CsTl2ScCl6 [#148] by r2SCAN+rVV10 => hole mass (in the ab plane) 1.9 m_e, hole mass (along c) 7.7 m_e
Cs2(UO2)2(SeO4)3 [#113] by r²SCAN => hole mass (in the ab plane) 25 m_e
RbTl2ErBr6 [R3] by r2SCAN+rVV10 => hole mass (in the ab plane) 3.0 m_e, hole mass (along c) 14 m_e
Cs2SrZn2Se4 [#12] by r2SCAN+rVV10 => hole mass (along b) 0.38 m_e, hole mass (at 26° from [101]) 8.9 m_e